Computed values

a Ge vacancy near the interface of GeO2 on Ge(001), 5.1 Å into the Ge from interface 1, at a site bonded to 4 Ge | DFT (r2SCAN) (remark: one site in one model; one charge is only metastable; a nearby site is lower; a lower state of another sort isn't counted; not converged with the cell's size; the same calculation in HSE06 missed its lab check) | Et − Ev (-3/-4), Ge 0.76 eV